Computed values

Task: estimate the DFT (PBE) result for Sc2Ge2Se5 in P-3m1 (remark: doubtful: it includes the strain energy of another functional's geometry).
Answer: heat of formation -1.0 eV atom⁻¹

Task: estimate the DFT (PBE) result for tetragonal ZrO₂.
Answer: heat of formation -3.4 eV atom⁻¹
Measurements on ZrO2 (baddeleyite, P21/c) find a formation enthalpy of -1100.6 kJ/mol.

Task: estimate the PBEsol+D3(BJ) result for Ga2TeSe in P3m1 (P3m1 order with 17% unlike pairs) (remark: doubtful: it includes the strain energy of another functional's geometry).
Answer: heat of formation -0.4 eV atom⁻¹

Task: estimate the DFT-LDA result for ordered Ba₂Zn₀.₅Cd₀.₅Sn in R-3m, rhombohedral (remark: doubtful: it includes the strain energy of another functional's geometry).
Answer: heat of formation -0.5 eV atom⁻¹

Q: What does DFT (PBE) give for Al₅CuNi₄ in P-6m2, hexagonal (remark: doubtful: it includes the strain energy of another functional's geometry)?
A: The heat of formation is -0.4 eV atom⁻¹.

Q: What does DFT (PBEsol) give for Ta3SbSe10 in P4mm?
A: The heat of formation is -0.1 eV atom⁻¹.

Task: estimate the optB88-vdW result for HfSSe in P-6m2, hexagonal.
Answer: heat of formation -1.4 eV atom⁻¹

Task: estimate the DFT-LDA result for β-In₂S₃.
Answer: heat of formation -0.7 eV atom⁻¹
In experiments on it, the formation enthalpy is -82.8 kcal/mol (Knudsen mass spectrometry).

Task: estimate the PBEsol+D3 result for Na₃SI in Pm-3m, cubic (relaxed from Pm-3m).
Answer: heat of formation -1.4 eV atom⁻¹

Q: What does DFT-LDA give for Ni₅Pd₃CoFe₃ in Pmm2, orthorhombic (remark: doubtful: it includes the strain energy of another functional's geometry)?
A: The heat of formation is 0.0 eV atom⁻¹.

Q: What does DFT (PBE) give for GaFe₂Sb in P2₁, monoclinic?
A: The heat of formation is 0.1 eV atom⁻¹.

Task: estimate the r2SCAN meta-GGA result for TiSSe in P3m1, trigonal (remark: doubtful: it includes the strain energy of another functional's geometry).
Answer: heat of formation -1.4 eV atom⁻¹

Task: estimate the PET-OMat-S (machine-learned potential) result for SnNiFe₅Ge in Amm2, orthorhombic.
Answer: heat of formation 0.0 eV atom⁻¹

Task: estimate the SevenNet-0 (machine-learned potential) result for NbPb₂LaO₆ in P4/mmm, tetragonal.
Answer: heat of formation -1.9 eV atom⁻¹

Task: estimate the SevenNet-l3i5 (machine-learned potential) result for Pb3HfTi2Se9 in Cmmm.
Answer: heat of formation -0.7 eV atom⁻¹

Q: What does r²SCAN+D3(BJ) give for GaNaSeTe in R3m, rhombohedral?
A: The heat of formation is -0.2 eV atom⁻¹.